DFT results

| Compound | Symmetry | System | Theory | Remark | Result |
|---|---|---|---|---|---|
| trigonal GeBrI | P3m1, #156 | neutral vacant iodine site (Va_I), 27-atom cell | r2SCAN | - | net spin moment of the cell 1 μB; largest spin moment on one atom 0.104 μB |
| rhombohedral AlInS3 | R-3, #148 | cadmium-for-indium substitution (Cd_In), 12.5% Cd | PBE | doubtful: the moment doesn't fit the electron count, so bands are partly filled on this k-mesh | net spin moment of the cell 0.782 μB; largest spin moment on one atom 0.046 μB |
| hexagonal YAgO2 | P6_3/mmc, #194 | neutral vacant yttrium site (Va_Y), 32-atom cell | PBEsol | - | net spin moment of the cell 2.997 μB; largest spin moment on one atom 0.258 μB |
| tetragonal ZnS (zinc monosulfide) | I-4m2, #119 | neutral vacant zinc site (Va_Zn), under -1.2% of biaxial strain in the (001) plane, 32-atom cell | AM05 | doubtful: the moment doesn't fit the electron count, so bands are partly filled on this k-mesh | net spin moment of the cell 0.874 μB; largest spin moment on one atom 0.085 μB |
| KBa3Ru2O9 | P63/mmc | neutral Ru vacancy, 30-atom cell | r2SCAN | doubtful: the moment doesn't fit the electron count, so bands are partly filled on this k-mesh | net spin moment of the cell 7.874 μB; largest spin moment on one atom 1.175 μB |
| trigonal Ca2NCl (calcium nitride chloride) | P-3m1, #164 | sulfur-for-nitrogen substitution (S_N), 1 in 9 | PBE | doubtful: the moment doesn't fit the electron count, so bands are partly filled on this k-mesh | net spin moment of the cell 0.548 μB; largest spin moment on one atom 0.013 μB |
| HfSiO4 | P63mc | In substituting for Hf, 16.7% In | PBE | - | net spin moment of the cell 1 μB; largest spin moment on one atom 0.126 μB |
| trigonal HgS (mercury(II) sulfide) | P3_221, #154 | antimony-for-sulfur substitution (Sb_S), 1 in 12 | r2SCAN | - | net spin moment of the cell 1 μB; largest spin moment on one atom 0.273 μB |
| rhombohedral TiMg2SiO6 | R3, #146 | niobium-for-titanium substitution (Nb_Ti), 1 in 4 | PBEsol | - | net spin moment of the cell 0.999 μB; largest spin moment on one atom 0.372 μB |
| trigonal Al4Se3S | P3m1, #156 | zinc-for-aluminum substitution (Zn_Al) (site 4 of 4), 1 in 16 | r2SCAN+D3(BJ)-ATM | - | net spin moment of the cell 1 μB; largest spin moment on one atom 0.068 μB |
| RbVF3 | Pm-3m | W substituting for V, 1 in 8 | rev-vdW-DF2+U | - | net spin moment of the cell 0.925 μB; largest spin moment on one atom 2.733 μB |
| β-tritin tetranitride | P6_3/m, #176 | neutral lithium in an interstitial position (Li_i), 28-atom cell | r2SCAN+rVV10 | doubtful | net spin moment of the cell 0.174 μB; largest spin moment on one atom 0.009 μB |
| orthorhombic AlIn2P2Sb | Imm2, #44 | neutral vacant indium site (Va_In) (next to 4 P), 30-atom cell | HSE06 | doubtful | net spin moment of the cell 1 μB |
| MgCdZn2O4 | P3m1 | Cu substituting for Zn (site 1 of 2), 1 in 8 | PBEsol | - | net spin moment of the cell 1 μB; largest spin moment on one atom 0.554 μB |
| Cs4SnS4 | P-43m | N substituting for S, 1 in 16 | PBE | - | net spin moment of the cell 1 μB; largest spin moment on one atom 0.576 μB |
| w-BN | P63mc | neutral N vacancy, 36-atom cell | PBEsol | - | net spin moment of the cell 0.968 μB; largest spin moment on one atom 0.279 μB |
| rhombohedral Mg2AsI | R3m, #160 | neutral vacant magnesium site (Va_Mg) (4-fold site), 28-atom cell | LAK | doubtful: the moment doesn't fit the electron count, so bands are partly filled on this k-mesh | net spin moment of the cell 1.004 μB; largest spin moment on one atom 0.377 μB |
| cubic Al3GaN4 | P-43m, #215 | neutral vacant nitrogen site (Va_N), 32-atom cell | r2SCAN | - | net spin moment of the cell 1 μB; largest spin moment on one atom 0.155 μB |
| orthorhombic Hg3CdMgS5 | Imm2, #44 | silver-for-mercury substitution (Ag_Hg) (site 3 of 3), 16.7% Ag | r2SCAN+rVV10 | doubtful: the moment doesn't fit the electron count, so bands are partly filled on this k-mesh | net spin moment of the cell 0.569 μB; largest spin moment on one atom 0.104 μB |
| rhombohedral graphite (C) | R-3m | neutral C vacancy, 32-atom cell | SCC-DFTB+LJ (tight binding) | doubtful: the moment doesn't fit the electron count, so bands are partly filled on this k-mesh | net spin moment of the cell 1.778 μB; largest spin moment on one atom 0.419 μB |
| W2S3Se | P-3m1 | Sb substituting for Se, 1 in 6 | optB86b-vdW | doubtful: the moment doesn't fit the electron count, so bands are partly filled on this k-mesh | net spin moment of the cell 0.766 μB; largest spin moment on one atom 0.115 μB |
| beta-NaS | P63/mmc | P substituting for S, under +1% of biaxial strain in the (0001) plane, 1 in 16 | PBEsol | - | net spin moment of the cell 1 μB; largest spin moment on one atom 0.242 μB |
| ilmenite-type NiMnO3 | - | magnesium-for-manganese substitution (Mg_Mn), 25% Mg | PW91 | not the ground state | net spin moment of the cell 15 μB; largest spin moment on one atom 2.858 μB |
| orthorhombic La4Se3O4 | Amm2, #38 | phosphorus-for-selenium substitution (P_Se) (13-fold site), 1 in 9 | PW91 | doubtful | net spin moment of the cell 0.333 μB; largest spin moment on one atom 0.128 μB |